Computed values

aqueous [NiF4(H2O)2]⁻, octahedral, doublet by ωB97M-V/SMD//B3LYP-D4 with no outer waters → Ni–F Wiberg bond index (min) 0.37, maximum Ni–F bond order (Wiberg) 0.38, nickel–water Wiberg bond order (WBO) 0.16
YAG (Y3Al5O12), iron at an interstitial site, with the pure elements as reservoirs by HSE06 (remark: a lower state may be missing; a hybrid suits this metal reservoir poorly; not checked against measurements) → formation energy E_f of the defect with charge 0 for a Fermi level at the top of the valence band 6.88 eV, formation energy E_f of the defect with charge -1 for a Fermi level at the top of the valence band 12.96 eV
parallel bilayer of MoSi2N4 in AbBcBbA AbBcBbA stacking, under a vertical pressure of 8 GPa, sites lettered from the bottom, anions in capitals by r²SCAN+rVV10 (remark: not checked against measurements) → energy (enthalpy) relative to AbBcBbA BcCaCcB stacking 216.98 meV per unit cell, vertical distance between the nearest atomic planes of adjacent layers 2.997 Å
AlCl* → Al* + Cl* step on Al/Rh-terminated RhAl(110) carrying a preadsorbed oxygen density of 8.9 per nm², 1.01 nm² cell by harmonic transition-state theory on r²SCAN+rVV10//rev-vdW-DF2 (remark: the same calculation in rev-vdW-DF2 missed its lab check on clean surfaces' barriers; the surface itself rearranges; the saddle has no imaginary mode on a rigid slab; the layer rearranges into a higher form than its reference, and a lower one may exist; may include a further rebuilding of the surface) → log₁₀(k_−1/s⁻¹), reverse step, per site with θ = 1 for each reacting adsorbate, T = 300 °C 3.3
bare Al(111) slab, F atom (bonded to Al of the surface; one of 2 alike) of reacted hexafluorobutadiene (split into 2 × F (on Al) and C4F4 (on Al)), coverage 0.91 per nm² by r²SCAN ΔSCF on r²SCAN+rVV10 geometries (remark: its lab check passed, but had no case like this; other products may be lower) → F 1s binding energy (referenced to the Fermi level, calibrated to one measured line) 683.62 eV
wurtzite GaN, beryllium at an interstitial site adjacent to manganese substituting for gallium, charge +1, Cs symmetry, local vibrational mode: the 2nd highest of 7 by HSE06 at r²SCAN's lattice → harmonic vibrational wavenumber 799 cm-1
Br-covered InP(110) at a coverage of 8.2 Br atoms/nm², starting from the clean surface, 1.47 nm² cell by HSE06//r²SCAN+rVV10 (remark: a rebuilt layer, which a real surface needn't reach; r2SCAN+rVV10 missed its lab check on level shifts) → HOMO level of the slab's upper half relative to vacuum -7.06 eV, E_CBM − E_vac for the slab's top half -5.38 eV
amorphous In-Ga oxide (In:Ga = 1:2), O atom (bonded to 3 In and 1 Ga; 2.58 Å from the defect) at an O vacancy (charge 0; the missing O was bonded to 1 In and 2 Ga; nearest metals Ga at 1.5 Å, In at 1.9 Å, Ga at 2.4 Å, In at 3.2 Å and Ga at 3.6 Å) by r²SCAN (remark: not checked against measurements; a learned potential made the glass; with the core hole its sign may differ) → initial-state contribution to the O 1s binding energy shift from the average over O atoms in the defect-free film 0.09 eV, initial-state contribution to the O 1s binding energy shift, referenced to the same atom with no defect present 0.06 eV